DFT results

trigonal Rb<sub>5</sub>CuSe<sub>3</sub> in P31m, Te substitutional on Se (TeSe), 1/9 substitution / r²SCAN+D4 / calculated widest gap near the Fermi level 0.647 eV / calculated gap between filled and empty levels 0.647 eV
Al4P2AsSb in Cm, (010) surface, 4.1 Å film / DFT-PBE / ionization energy 5.67 eV
SiGe in I-4m2, As substituting for Ge (next to 2 Ge and 2 Si), under -0.8% of biaxial strain in the (001) plane, 1 in 15 / PET-OMAD-S (machine-learned potential) / substitution energy 0.39 eV
α-titanium trichloride, two-dimensional structure, 2 layers thick / r²SCAN+D3(BJ) / mean distance to the nearest neighbour 2.417 Å / height between the outermost atoms 8.631 Å / mean spacing of the layers 5.852 Å